First-principles data

RPBE predicts that the (101) surface of kesterite Cu2ZnSnSe4 (I-4) (remark: relaxed again to a volume 9% larger than its try's) has a ΔE_H (RPBE) of 0.54 eV.
HSE06 gives BiInS (C2/m) a calculated bandgap energy of 0.96 eV.
r²SCAN+U predicts that Ba8CdNi7F32 (P1) has a calculated density of 5.17 g/cm^3 and a formation energy with respect to competing phases of 10 meV atom⁻¹.
r2SCAN predicts that Sr2ZnMoO6 (P21/c) has a calculated density of 5.78 g/cm^3, a formation energy with respect to competing phases of 1 meV atom⁻¹ and a crystal binding energy relative to isolated atoms of 5.35 eV atom⁻¹.